Ba2BiAlO6 (R-3m)
functional: DFT (r2SCAN)
calculated energy band gap: 1.37 eV

tetragonal Cr5Os (P4/mmm)
functional: DFT (r2SCAN)
calculated energy band gap: 0.00 eV

monoclinic K2MgHfTe4 (P2/m)
functional: r2SCAN+rVV10
calculated energy band gap: 0.69 eV

rhombohedral Cd4MnS5 (R3m)
functional: hybrid DFT (HSE06)
calculated energy band gap: 2.32 eV

Fe3CoPt4 (Pmma)
functional: DFT (r2SCAN)
calculated energy band gap: 0.00 eV

BaMn2Si2O7 (C2/c)
functional: r2SCAN+U
calculated energy band gap: 3.14 eV

triclinic Ca3V2Si3O12 (P-1)
functional: hybrid DFT (HSE06)
calculated energy band gap: 3.01 eV

CaYAgSe3 (C2/m)
functional: hybrid DFT (HSE06)
calculated energy band gap: 1.40 eV